Computed values

When *Mo(NH$_2$)(OH) → *Mo(H$_2$O)(NH) on β-Mo$_2$N(001) (Mo/N termination) is calculated with harmonic transition-state theory on r²SCAN+rVV10//rev-vdW-DF2 (remark: the same calculation in rev-vdW-DF2 missed its lab check on barriers; the program warned about an electronic state), the log10 of the forward rate coefficient in s⁻¹ at 200 °C is -7.1, the log10 of the forward rate coefficient in s⁻¹ at 300 °C is -3.4 and the log10 of the forward rate coefficient in s⁻¹ at 400 °C is -0.9.

When the formation of Mo(N(CH$_3$)$_2$)* and N(CH$_3$)$_2$* from Mo(N(CH$_3$)$_2$)2* on the Mo(321) slab is calculated with harmonic transition-state theory on r²SCAN+rVV10//rev-vdW-DF2 (remark: the same calculation in rev-vdW-DF2 missed its lab check on barriers), the log10 of the forward rate coefficient in s⁻¹ at 200 °C is 8.4, the log10 of the forward rate coefficient in s⁻¹ at 300 °C is 9.2, the log10 of the forward rate coefficient in s⁻¹ at 400 °C is 9.7 and the log10 of the backward rate constant in site⁻¹ s⁻¹ at 300 °C and unit coverages is 4.9.

When the loss of one H atom from adsorbed NH$_2$N to the Rh(211) surface, leaving NHN* and H* is calculated with harmonic transition-state theory on optB88-vdW//rev-vdW-DF2 (remark: the same calculation in rev-vdW-DF2 missed its lab check on barriers), the log10 of the forward rate coefficient in s⁻¹ at 200 °C is 8.1, the log10 of the forward rate coefficient in s⁻¹ at 300 °C is 8.8, the log10 of the forward rate coefficient in s⁻¹ at 400 °C is 9.4 and the log10 of the backward rate constant in site⁻¹ s⁻¹ at 300 °C and unit coverages is 4.6.

We ran harmonic transition-state theory on RPBE//rev-vdW-DF2 on SiIOC(CH$_3$)(CHC(CH$_3$)(O))* → acac* + SiI* on the Si-terminated NiSi$_2$(111) surface (acac: acetylacetonate) and found that its log10 of the forward rate coefficient in s⁻¹ at 200 °C is 4.0, its log10 of the forward rate coefficient in s⁻¹ at 300 °C is 5.8, its log10 of the forward rate coefficient in s⁻¹ at 400 °C is 7.0 and its log10 of the backward rate constant in site⁻¹ s⁻¹ at 300 °C and unit coverages is 6.1.

We ran harmonic transition-state theory on rev-vdW-DF2 on the reaction Ti(N(CH3)2)3(Cp)* + H* → Ti(N(CH3)2)3* + CpH* on Si-terminated C54-TiSi2(111) (remark: this method missed its lab check on barriers; the saddle is only one stage's, and another may be higher; DFT didn't follow the whole path) and found that its 200 °C forward rate constant per site at unit coverages, log10(k/s⁻¹) is -5.4, its 300 °C forward rate constant per site at unit coverages, log10(k/s⁻¹) is -1.9, its 400 °C forward rate constant per site at unit coverages, log10(k/s⁻¹) is 0.6 and its log10 of the backward rate constant in site⁻¹ s⁻¹ at 300 °C and unit coverages is -1.1.

When Co(tmeda)Cl$_2$* + AlI$_3$* → Co(tmeda)Cl* + AlClI$_3$* on the Al/Co-terminated CoAl(110) surface (tmeda: tetramethylethylenediamine) is calculated with harmonic transition-state theory on RPBE//rev-vdW-DF2 (remark: may include the slab's own magnetism; an adsorbate has partly split; only an estimate, as no saddle converged; further bonds break past the saddle), the 200 °C forward rate constant per site at unit coverages, log10(k/s⁻¹) is 8.3, the 300 °C forward rate constant per site at unit coverages, log10(k/s⁻¹) is 9.1 and the 400 °C forward rate constant per site at unit coverages, log10(k/s⁻¹) is 9.6.

When the reaction RuO(dmbd)* → RuO* + dmbd* on Ru(10-11) (dmbd: 2,3-dimethylbutadiene) is calculated with harmonic transition-state theory on RPBE//rev-vdW-DF2 (remark: the barrier may be far too high, as the path may not begin at the reactant's lowest pose; an earlier saddle may be higher; only an estimate, as no saddle converged), the log10 of the forward rate coefficient in s⁻¹ at 200 °C is -3.9, the log10 of the forward rate coefficient in s⁻¹ at 300 °C is -0.9, the log10 of the forward rate coefficient in s⁻¹ at 400 °C is 1.1 and the log10 of the backward rate constant in site⁻¹ s⁻¹ at 300 °C and unit coverages is -1.8.

We ran harmonic transition-state theory on rev-vdW-DF2 on the surface step CoCl$_2$* + H* → CoCl* + HCl* on the Co/Si-terminated (100) face of CoSi (remark: this method missed its lab check on barriers) and found that its 200 °C forward rate constant per site at unit coverages, log10(k/s⁻¹) is -3.6, its 300 °C forward rate constant per site at unit coverages, log10(k/s⁻¹) is -0.5, its 400 °C forward rate constant per site at unit coverages, log10(k/s⁻¹) is 1.7 and its log10 of the backward rate constant in site⁻¹ s⁻¹ at 300 °C and unit coverages is 10.5.

When the loss of one O atom from adsorbed CH$_3$C(N)NC(CH$_2$)CH$_2$O to the Cu(111) surface, leaving CH$_3$C(N)NC(CH$_2$)CH$_2$* and O* is calculated with harmonic transition-state theory on rev-vdW-DF2 (remark: this method missed its lab check on barriers), the log10 of the forward rate coefficient in s⁻¹ at 200 °C is 2.9, the log10 of the forward rate coefficient in s⁻¹ at 300 °C is 4.6, the log10 of the forward rate coefficient in s⁻¹ at 400 °C is 5.8 and the log10 of the backward rate constant in site⁻¹ s⁻¹ at 300 °C and unit coverages is 6.6.

When the reaction Ir(MeCp)(cod)* + H* → Ir(cod)* + MeCpH* on Ir(211) (MeCpH: 1-methylcyclopentadiene, cod: 1,5-cyclooctadiene) is calculated with harmonic transition-state theory on rev-vdW-DF2 (remark: this method missed its lab check on barriers; a much lower path may exist), the 200 °C forward rate constant per site at unit coverages, log10(k/s⁻¹) is -2.0, the 300 °C forward rate constant per site at unit coverages, log10(k/s⁻¹) is 0.8, the 400 °C forward rate constant per site at unit coverages, log10(k/s⁻¹) is 2.7 and the log10 of the backward rate constant in site⁻¹ s⁻¹ at 300 °C and unit coverages is -10.1.

We ran harmonic transition-state theory on optB88-vdW//rev-vdW-DF2 on H$_2$* + F* → HF* + H* on tetragonal MoSi$_2$ (112), Si-terminated surface (remark: the same calculation in rev-vdW-DF2 missed its lab check on barriers) and found that its 200 °C forward rate constant per site at unit coverages, log10(k/s⁻¹) is -8.8, its 300 °C forward rate constant per site at unit coverages, log10(k/s⁻¹) is -5.7, its 400 °C forward rate constant per site at unit coverages, log10(k/s⁻¹) is -3.5 and its log10 of the backward rate constant in site⁻¹ s⁻¹ at 300 °C and unit coverages is 5.9.

When the reaction C2H2* → 2 CH* on Ni-terminated δ-Ni2Si(100) (axes b < a < c) is calculated with harmonic transition-state theory on RPBE//rev-vdW-DF2 (remark: the saddle has no imaginary mode on a rigid slab; the surface itself rearranges; the barrier may be too low, as DFT didn't follow the whole path), the log10 of the forward rate coefficient in s⁻¹ at 200 °C is -4.3, the log10 of the forward rate coefficient in s⁻¹ at 300 °C is -1.3, the log10 of the forward rate coefficient in s⁻¹ at 400 °C is 0.9, the log10 of the backward rate constant in site⁻¹ s⁻¹ at 300 °C and unit coverages is 6.1 and the log10 of the reactive sticking probability at 300 °C is -6.4.

When loss of one H atom from adsorbed CH$_3$N to the surface, forming CH$_2$N* and H*, on Al-terminated Al$_3$Ta(110) is calculated with harmonic transition-state theory on optB88-vdW//rev-vdW-DF2 (remark: the same calculation in rev-vdW-DF2 missed its lab check on barriers), the log10 of the forward rate coefficient in s⁻¹ at 200 °C is 1.2, the log10 of the forward rate coefficient in s⁻¹ at 300 °C is 3.3, the log10 of the forward rate coefficient in s⁻¹ at 400 °C is 4.8 and the log10 of the backward rate constant in site⁻¹ s⁻¹ at 300 °C and unit coverages is 11.5.

We ran harmonic transition-state theory on RPBE//rev-vdW-DF2 on the reaction CO* → C* + O* on Al/Ni-terminated NiAl(110) precovered with 4.3 CO per nm² (slab area 0.94 × 10⁻¹⁴ cm² per cell) and found that its log10 of the forward rate coefficient in s⁻¹ at 200 °C is -9.9, its log10 of the forward rate coefficient in s⁻¹ at 300 °C is -6.1, its log10 of the forward rate coefficient in s⁻¹ at 400 °C is -3.5, its log10 of the backward rate constant in site⁻¹ s⁻¹ at 300 °C and unit coverages is -3.7 and its log10(s$_r$) at 300 °C, with s$_r$ the reactive sticking coefficient without blocking by the layer is -15.2.

We ran harmonic transition-state theory on r²SCAN+rVV10//rev-vdW-DF2 on breakdown of AlH(CH$_3$)$_2$F already adsorbed on Al/Ir-terminated IrAl(110) into AlH(CH$_3$)F* and CH$_3$* (remark: the same calculation in rev-vdW-DF2 missed its lab check on barriers; a bond is so stretched that an adsorbate may be little more than its pieces) and found that its log10 of the forward rate coefficient in s⁻¹ at 200 °C is 11.8, its log10 of the forward rate coefficient in s⁻¹ at 300 °C is 12.1, its log10 of the forward rate coefficient in s⁻¹ at 400 °C is 12.3 and its log10 of the backward rate constant in site⁻¹ s⁻¹ at 300 °C and unit coverages is 8.3.

We ran harmonic transition-state theory on rev-vdW-DF2 on SiClN(CH$_3$)$_2$* → SiN(CH$_3$)$_2$* + Cl* on Ni/Si-terminated NiSi(111) (remark: this method missed its lab check on barriers; the surface itself rearranges) and found that its log10 of the forward rate coefficient in s⁻¹ at 200 °C is 6.2, its log10 of the forward rate coefficient in s⁻¹ at 300 °C is 7.4 and its log10 of the forward rate coefficient in s⁻¹ at 400 °C is 8.2.

We ran harmonic transition-state theory on rev-vdW-DF2 on the formation of Ta(NH)Cl$_3$* and HCl* from Ta(NH)Cl$_4$* and H* on the nitrogen-terminated (10-11) facet of ε-TaN (remark: this method missed its lab check on barriers; a bond is so stretched that an adsorbate may be little more than its pieces; the barrier may be far too high, as the path may not begin at the reactant's lowest pose; only an estimate, as no saddle converged; a reactant or product has no intact minimum) and found that its 200 °C forward rate constant per site at unit coverages, log10(k/s⁻¹) is -12.3, its 300 °C forward rate constant per site at unit coverages, log10(k/s⁻¹) is -7.9 and its 400 °C forward rate constant per site at unit coverages, log10(k/s⁻¹) is -4.8.

We ran harmonic transition-state theory on optB88-vdW//rev-vdW-DF2 on the reaction NiO(Cp)* → NiO* + (Cp)* on Ni(111) (remark: the same calculation in rev-vdW-DF2 missed its lab check on barriers) and found that its log10 of the forward rate coefficient in s⁻¹ at 200 °C is 7.9, its log10 of the forward rate coefficient in s⁻¹ at 300 °C is 8.8, its log10 of the forward rate coefficient in s⁻¹ at 400 °C is 9.4 and its log10 of the backward rate constant in site⁻¹ s⁻¹ at 300 °C and unit coverages is 10.4.

When the loss of one H atom from adsorbed OOH to the W(110) surface, leaving O$_2$* and H* is calculated with harmonic transition-state theory on RPBE//rev-vdW-DF2 (remark: only an estimate, as no saddle converged), the log10 of the forward rate coefficient in s⁻¹ at 200 °C is 11.9, the log10 of the forward rate coefficient in s⁻¹ at 300 °C is 12.1 and the log10 of the forward rate coefficient in s⁻¹ at 400 °C is 12.2.

When the reaction Al(C2H5)Br2* → Al(C2H5)Br* + Br* on Al/Sc-terminated Al3Sc(111) is calculated with harmonic transition-state theory on optB88-vdW//rev-vdW-DF2 (remark: the same calculation in rev-vdW-DF2 missed its lab check on barriers), the log10 of the forward rate coefficient in s⁻¹ at 200 °C is 11.4, the log10 of the forward rate coefficient in s⁻¹ at 300 °C is 11.6, the log10 of the forward rate coefficient in s⁻¹ at 400 °C is 11.8, the log10 of the backward rate constant in site⁻¹ s⁻¹ at 300 °C and unit coverages is 10.7 and the log10 of the reactive sticking probability at 300 °C is 0.0.

We ran harmonic transition-state theory on rev-vdW-DF2 on the reaction RhCp(CO)* → Rh(Cp)* + CO* on Si-terminated MnP-type RhSi(011) (axes b < a < c) (remark: this method missed its lab check on barriers) and found that its log10 of the forward rate coefficient in s⁻¹ at 200 °C is 12.2, its log10 of the forward rate coefficient in s⁻¹ at 300 °C is 12.3, its log10 of the forward rate coefficient in s⁻¹ at 400 °C is 12.3 and its log10 of the backward rate constant in site⁻¹ s⁻¹ at 300 °C and unit coverages is 11.3.

We ran harmonic transition-state theory on optB88-vdW//rev-vdW-DF2 on splitting of chemisorbed SiCl$_2$I into adsorbed SiCl$_2$ and an iodine adatom on Si-terminated WSi$_2$(112) with the tetragonal structure (remark: the same calculation in rev-vdW-DF2 missed its lab check on barriers; the saddle has no imaginary mode on a rigid slab; the surface itself rearranges) and found that its log10 of the forward rate coefficient in s⁻¹ at 200 °C is 10.0, its log10 of the forward rate coefficient in s⁻¹ at 300 °C is 10.4, its log10 of the forward rate coefficient in s⁻¹ at 400 °C is 10.7 and its log10 of the backward rate constant in site⁻¹ s⁻¹ at 300 °C and unit coverages is 6.9.

When the reaction Si$_2$H$_6$* + Cl* → SiH$_3$SiH$_2$* + HCl* on Si-terminated CoSi$_2$(111) is calculated with harmonic transition-state theory on rev-vdW-DF2 (remark: this method missed its lab check on barriers; an adsorbed state has a lower form, perhaps behind a barrier; a lower minimum lies just before the saddle; DFT didn't follow the whole path), the 200 °C forward rate constant per site at unit coverages, log10(k/s⁻¹) is 4.4, the 300 °C forward rate constant per site at unit coverages, log10(k/s⁻¹) is 5.7 and the 400 °C forward rate constant per site at unit coverages, log10(k/s⁻¹) is 6.6.

When the reaction HCOOH* + Cl* → HCOO* + HCl* on Co(0001) is calculated with harmonic transition-state theory on r²SCAN+rVV10//rev-vdW-DF2 (remark: the same calculation in rev-vdW-DF2 missed its lab check on barriers), the 200 °C forward rate constant per site at unit coverages, log10(k/s⁻¹) is 2.7, the 300 °C forward rate constant per site at unit coverages, log10(k/s⁻¹) is 4.7, the 400 °C forward rate constant per site at unit coverages, log10(k/s⁻¹) is 6.2 and the log10 of the backward rate constant in site⁻¹ s⁻¹ at 300 °C and unit coverages is 12.8.